DFT results

Within r²SCAN, TaP2O7 in P21 is found to have an avg. Bader vol. (Ta) of 10.9 Å^3, an avg. Bader vol. (P) of 2.8 Å^3 and an avg. Bader vol. (O) of 16.5 Å^3.
Within r²SCAN, Y6P3Se2S in C2/m (remark: metallic, and in good metals electrons carry most of the heat) is found to have a B/G of 1.50, a longitudinal acoustic velocity of 5.80 km s⁻¹, a S-wave velocity V_S of 3.45 km s⁻¹, an average elastic wave velocity v_m of 3.82 km s⁻¹, a Debye temperature θ_D of 400 K and a lower limit of lattice thermal conductivity of 0.87 W/mK.